[PBEsol] polar Pca2₁ phase of ZrO₂ with 9.38 cat.% Co and compensating vacancies on 4.69% of O sites, no applied stress, random alloy modelled by one Zr₂₉Co₃O₆₁ SQS, single-domain, axis convention: 1 the longest axis, 3 parallel to P on the fluorite-referenced branch (remark: not checked against measurements; the gap is narrow, which makes responses unsure): d33 = -1.1 pm/V, d31 = 0.7 pm/V, d32 = -3.1 pm/V, d15 = -0.5 pm/V, d24 = 10.9 pm/V, effective piezoelectric coefficient d33,f of a clamped film along c = -2.08 pm/V